{"formula": "CoB", "sg": "Pnma", "case": "dilute P solute", "xc": "r2SCAN", "E_sol(P_Co) [eV]": 3.85, "ΔH_sol(P on Co site) at saturation [eV]": 4.84, "volume change per P atom substituting for Co [Å³]": 4.1}